DFT results

compound	system	theory	remark	reaction energy at infinite separation of the adsorbed species [eV]
reaction Ru(EtCp)(dmpd)* → Ru(EtCp)* + dmpd* on Ru(10-11)	dmpd: 2,4-dimethylpentadienyl	r2SCAN+rVV10//rev-vdW-DF2	this method puts whole depositions too far uphill	-3.63
ligand detachment step Al(N(CH₃)₂)(a) → Al(a) + N(CH₃)₂(a) on the Mo(111) slab	-	r2SCAN+rVV10//rev-vdW-DF2	this method puts whole depositions too far uphill	-0.16